Simulation summary

With r2SCAN on r2SCAN+rVV10 geometries, we obtain for a surface Ta atom (bonded to 10 Ta, and to Al of the adsorbate; level with the adsorbate-free surface's top heavy atom) beside reacted AlMe3 (split into C2H5Al (on Ta), H (on Ta) and CH3 (on Ta)) on pristine Ta(110) (surface coverage 0.81 nm⁻²) (remark: other products may be lower) a ground-state partial charge on Ta from Bader analysis of -0.27 e and a final-state partial charge on Ta from Bader analysis, including the charge of the core hole of -1.17 e.